Calculated properties

With r2SCAN+rVV10, we obtain for LiCdSb (F-43m) a net magnetic moment μ of 0.0 μB per atom.

With r2SCAN, we obtain for EuO (Fm-3m) a net magnetic moment μ of 3.5 μB per atom. Experiment gives it a saturation moment per atom of 3.4 μB (ground state).